Simulation summary

crystal & symmetry & system & functional & remark & energy of substitution [eV] \\
\hline
monoclinic Rb$_2$MoO$_2$S$_2$ & C2/c & Nb-on-Mo substitution, 1-in-4 replacement & DFT-r2SCAN & - & -0.17 \\
Rh3Ga4 & R-3m & Au substituting for Rh (14-fold site), 1 in 12 & WC & doubtful: it includes the strain energy of another functional's geometry & 1.14 \\
tetragonal Mg$_5$RhAg & P4/mmm & Pd-on-Rh substitution, 1-in-4 replacement & r2SCAN+rVV10 & - & -0.28 \\
orthorhombic YScPd & Pnma & Au-on-Pd substitution, 1-in-8 replacement & DFT-r2SCAN & - & -0.21 \\